Calculated properties

With GAM, we obtain for Ca8Co (Fm-3m) (ε_[110] = -1.5%, uniaxial) (remark: doubtful) an average DOS within approximately ±0.2 eV of the Fermi level of 0.926 states/eV per atom. With DFT-PBEsol, we obtain for Pd3Cd (Pm-3m) an average DOS within approximately ±0.2 eV of the Fermi level of 0.954 states/eV per atom, a G_H of 43.71 GPa, a Young's modulus (Voigt–Reuss–Hill average) of 120.7 GPa, a C11 of 196.7 GPa, a C12 of 154.5 GPa and a C44 of 70.87 GPa.